DFT results

Crystal & Symmetry & System & Functional & Remark & Result \\
\hline
rhombohedral Al1 Bi1 Fe1 La1 O6 & R3 & - & HSE & not the ground state & m$_h$* (harmonic average over directions) 1.757 m_0; maximum local spin moment 4.162 μ_B \\
TiMo2SiC2 & P63/mmc & - & PET-OMAD-S (machine-learned potential) & - & second-order elastic constant C$_{44}$ 179.3 GPa; VRH Poisson's ratio 0.274; aggregate compressional wave velocity V$_P$ 7.566 km/s; transverse sound velocity v$_t$ of the polycrystalline aggregate 4.221 km/s; Debye temperature derived from elastic moduli 619.9 K \\
cubic Ag1 La2 Sn1 & Fm-3m & - & HSEsol & - & computed band-gap energy 0.00 eV \\
trigonal Ag1 Rh2 Ru1 & P3m1 & - & MACE-MPA-0 (machine-learned potential) & - & min. optical phonon freq. at Γ (imag. as negative) 60.93 cm-1 \\
Sr2AgGa & Fm-3m & - & r²SCAN & - & average volume per atom 29.4 Å3/atom \\
tetragonal Cs1 F5 Pb2 & I4/mmm & uniaxial [100] strain of +1.6%, laterally clamped & r²SCAN & - & min. optical phonon freq. at Γ (imag. as negative) 49.10 cm-1; relative permittivity ε$_r$ (electronic contribution, averaged over directions) 3.091; n$_{avg}$ (long-wavelength limit, mean over directions) 1.758 \\
trigonal Al2 As1 Ga1 P2 & P3m1 & - & PBE0-1/3 & - & computed minimum direct band gap 3.815 eV \\
rhombohedral Ba1 Cd1 In1 Pd1 & R3m & - & optB86b-vdW & - & formation enthalpy -0.46 eV per atom \\
hexagonal In1 Pt5 & P-62m & (0001) biaxial strain, ε = +0.8% & r²SCAN & - & length of lattice vector a 4.916 Å; c-axis length 4.607 Å; crystal density 18.77 g/cm³; mean nearest-neighbour (NN) spacing 2.804 Å; shortest Pt–neighbor distance in the first coordination shell 2.788 Å; longest Pt bond length in the first coordination shell 2.943 Å \\
hexagonal Ag2 Ba1 Sn3 & P6/mmm & - & GGA-PBEsol & - & formation enthalpy -0.33 eV per atom \\
RhAg2Zn4 & I4/mmm & - & OFR2 & - & D(E) averaged from about 0.2 eV below to about 0.2 eV above E$_F$ 0.302 states/eV per atom \\
tetragonal Cd1 Li2 Se4 Si1 & I-4 & uniaxial strain ε = -1.6% along [100] & HSE & - & computed band-gap energy 3.46 eV \\
tetragonal Al3 Fe1 Mn2 & P4/mmm & - & SevenNet-0 (machine-learned potential) & - & average volume per atom 12.3 Å3/atom \\
monoclinic La4 S2 Se1 Si1 & P2/m & - & AM05 & - & D(E) averaged from about 0.2 eV below to about 0.2 eV above E$_F$ 0.429 states/eV per atom \\
monoclinic As1 Ga2 In2 N3 & Cm & - & DFT-LDA & doubtful: it includes the strain energy of another functional's geometry & formation enthalpy -0.15 eV per atom \\
hexagonal Mo2 Ni1 Ru3 & P-6m2 & - & r²SCAN & - & D(E) averaged from about 0.2 eV below to about 0.2 eV above E$_F$ 0.975 states/eV per atom; spin polarization ratio near the Fermi energy -15.71 %; maximum local spin moment 0.642 μ_B \\
trigonal Al2 C1 & P-3m1 & - & r²SCAN+rVV10 & - & formation enthalpy 0.24 eV per atom \\
tetragonal Hg3 N4 W1 & I-42m & - & r²SCAN & - & average volume per atom 16.2 Å3/atom \\
tetragonal As1 In2 P1 & I-42d & - & DFT-LDA & - & formation enthalpy -0.22 eV per atom \\
cubic Co4 Nb1 Sc1 & F-43m & (110) biaxial strain, ε = +1% & rMS-RPBEl & - & D(E) averaged from about 0.2 eV below to about 0.2 eV above E$_F$ 1.290 states/eV per atom; strain energy 2.698 meV atom⁻¹; average in-plane stress (tensile positive) 3.529 GPa \\
rhombohedral Al3 B2 N3 P2 & R3m & - & PET-OMAD-S (machine-learned potential) & - & min. optical phonon freq. at Γ (imag. as negative) 32.47 cm-1 \\
cubic Hf1 Sc1 Zn2 & Fm-3m & - & GGA-PBEsol & without LO-TO splitting & highest-frequency Γ mode without LO–TO splitting 228 cm-1 \\
rhombohedral Cd1 In4 O8 Zn1 & R3m & (0001) biaxial strain, ε = +0.8% & r²SCAN-L & - & computed band-gap energy 0.69 eV \\
Mg2SeBr2 & P-3m1 & - & r²SCAN+D3(BJ) & - & average volume per atom 23.8 Å3/atom \\